DFT results

r2SCAN predicts that the neutral point defect V_H in CaHPZn (space group R3̄m, No. 166) (32 atoms per supercell) has a net spin moment of the cell of 1 μB and a largest spin moment on one atom of 0.109 μB.
SOGGA11 gives the neutral point defect Pᵢ in CaGeO₈P₂ (space group C2/c, No. 15) (48 atoms per supercell) a net spin moment of the cell of 1 μB and a largest spin moment on one atom of 0.384 μB.